DFT results

crystal; case; method; remark; result
single Ir adatom on uncoated TiN(100); -; r2SCAN+rVV10; this method missed its lab check on barriers; hopping diffusion barrier in the easiest direction 0.582 eV
the gas-phase reaction W(OEt)6 + H2O → W(OH)(OEt)5 + EtOH; -; PBE0-D3(BJ); not checked against measurements; "reaction enthalpy at 298 K 14.5 kJ/mol; reaction entropy at 298 K and 1 bar 36 J/(mol K)"
a Si dangling bond (backed by three C) near the interface of SiO2 on 4H-SiC(11-20); 0.8 Å into the 4H-SiC from interface 2, total charge 0, reaction: Si• + H2 → Si-H + H; LC-ωPBE; "one path at one site in one model; the H2 is bound to the site; the same calculation in HSE06 missed its lab check"; "forward barrier 0.06 eV; reverse barrier 0.11 eV; reaction energy (final less initial state) -0.05 eV"
gaseous As(SiH3); name: (silyl)arsenic; B2GP-PLYP-D3(BJ)//ωB97X-D3(BJ); the singlet is spin-contaminated, so the true gap is probably about twice this; electronic energy of the singlet relative to the triplet 0.34 eV
an extra Cu atom in amorphous sp²-bonded BN; charge -1, Fermi level at mid-gap, mean over cells' lowest sites; r²SCAN; "not checked against measurements; the glass is a bond-switching model; the glass settled further in some cells"; "solution energy (against bulk Cu) 1.68 eV; solution energy (against a free Cu atom) -2.22 eV"
gas-phase electron-impact dissociative ionization e + O2CH → HCO⁺ + O + 2e; parent molecule: the neutral radical of the formato ligand; CCSD(T)//ωB97X-D3(BJ); not checked against measurements; thermochemical threshold energy at 0 K 12.25 eV
gaseous Fe(CO)4; name: tetracarbonyliron; B2GP-PLYP-D3(BJ)//ωB97X-D3(BJ); "not checked against measurements; a ground state's spin is unsure; spin-contaminated"; "vertical ionization energy 8.41 eV; adiabatic electron affinity 2.08 eV"
second intermediate in the aqueous cleavage of the Sb-O bond of Sb(OH)2-OSb(OH)2 (a cluster model of the native oxide of a III-V compound of Sb) by water; "3 further explicit waters, in pure water, associative path; at this point: adduct"; B3LYP-D4/C-PCM; -; Sb-O distance (bond to the leaving group) 2.209 Å
formation of [ReO3(H3SiO4)(H2O)2] from [ReO3(OH)(H2O)] and H4SiO4 in aqueous solution; ligand, in any protonation state: silicate; DLPNO-CCSD(T)/CBS//B3LYP-D4 plus ωB97M-V/SMD solvation with no outer waters; not checked against measurements, and ωB97M-V/SMD's mean absolute error on binding constants is 8.1 log units; log10 of the equilibrium constant at 25 °C -2.9
Si3N4/GaN(1-100); "N atom (bonded to 1 H at 1.02 Å and 3 Ga at 1.90 to 1.94 Å; 1.0 Å into the GaN from the interface) in a stack"; PBEsol ΔSCF on HSE06 geometries; "atoms' shifts narrowly missed their lab check; one small model of the interface"; "core-level N 1s binding-energy shift (relative to the mean line inside the GaN) 0.48 eV; initial-state part of the N 1s shift (relative to the mean line inside the GaN) -0.07 eV; final-state (screening) part of the N 1s shift (relative to the mean line inside the GaN) 0.55 eV"
amorphous Si3N4 with surface densities of 4.3 NH2 and 4.3 NH per nm²; reaction N-H* + HfCp2Me2 → N-Hf(C5H5)2Me* + CH4 (HfCp2Me2 = bis(cyclopentadienyl)dimethylhafnium), 1.16 nm² slab cell, gas phase at 10 Pa; transition-state theory on rev-vdW-DF2//r2SCAN+rVV10; "this method missed its lab check on sticking probabilities; its edge-sharing tetrahedra may be unusually reactive; one patch of a glass that a learned potential made; the slab has a lower form"; "Arrhenius activation energy of the reaction from the adsorbed state (250 °C) 0.84 eV; log10 of the rate constant of the reaction from the adsorbed state in s⁻¹ (250 °C) 2.7; log10 of the reverse rate constant in s⁻¹ (250 °C) -8.6; log10 of the reaction probability per collision (250 °C) -9.0"
O vacancy binding two H atoms in amorphous Ga-Zn-O (Ga:Zn = 2:1); site-averaged, E_F at the CBM, relative to ½O2 and ½H2; HSE; "a learned potential made the glass; not checked against measurements"; "formation energy (charge +2) 4.27 eV; formation energy (charge 0) 4.14 eV"
the aqueous cleavage of the Si-N bond of Si(NH2)2-NH in the ring Si(NH2)2NH(SiH2NH) (a cluster model of silicon nitride) by water (helped by H3PO4); 3 further explicit waters, etchant at 1 mol/L, a second alternative to the lowest path found, associative path; ωB97M-V/SMD//B3LYP-D4; "this method missed its lab check; ωB97M-V's Si-N barriers are far below those from measured etch rates"; Gibbs energy barrier at 25 °C (largest rise from the reactants or any minimum reached first) 43.6 kJ/mol
amorphous Ta2O5 with 4.7 OH per nm²; "reaction O-H* + HfCl4 → O-HfCl3* + HCl at a full inhibitor layer of bis(dimethylamino)dimethylsilane (bound by SiMe2(NMe2)2 + H* → SiC4H12N* + C2H7N; 3.1 per nm²), 1.27 nm² cell, gas at 10 Pa"; transition-state theory on r2SCAN+rVV10; "not checked against measurements; an unconfirmed saddle; one patch of a glass that a learned potential made; the separated products may be too high; the slab has a lower form; with estimated vibrations"; "log10 of the net rate per site in s⁻¹, ignoring competing reactions (150 °C) -10.6; log10 of the net rate per site in s⁻¹, ignoring competing reactions (250 °C) -8.9; log10 of the net rate per site in s⁻¹, ignoring competing reactions (350 °C) -7.8"
DB_As (back bonds to two Ga) near the interface between Al2O3 and (001)-oriented GaAs with As termination; 0.7 Å into the GaAs from interface 1, the upper As-terminated (001) face of GaAs against Al2O3, total charge +1, reaction: As-H + H in a bond of the channel → bare As + H2; HISS + transition-state theory with a kT/h prefactor; "one path at one site in one model; the bonds that change differ from those named; an end point may not be fully relaxed; more than one step, with one saddle converged; not checked against measurements"; "log10 of the zero-point-corrected reverse rate per second (at 125 °C) -7.6; log10 of the zero-point-corrected reverse rate per second (at 400 °C) 1.0"
cleavage of bromine from surface-bound MoOBr, with MoO and Br both staying adsorbed, on tetragonal MoSi2(112) terminated by silicon; -; harmonic transition-state theory on rev-vdW-DF2; this method missed its lab check on barriers; "log10 of the forward rate constant in s⁻¹ (200 °C) 6.3; log10 of the forward rate constant in s⁻¹ (300 °C) 7.4; log10 of the forward rate constant in s⁻¹ (400 °C) 8.1; log10 of the backward rate constant in s⁻¹ (300 °C, per site at unit coverages) 9.1"